DFT results

ωB97X-D3(BJ) run on gaseous Ni(SiHCl2)(tmeda)Cl, tmeda: tetramethylethylenediamine finished: permanent dipole moment = 10.34 D
ωB97X-D3(BJ) run on gaseous MoO(NH2)2Cl2 finished: permanent dipole moment = 3.71 D
ωB97X-D3(BJ) run on gaseous Pt(NH2)2F4 (remark: spin-contaminated; a species has a lower, rearranged form) finished: permanent dipole moment = 9.09 D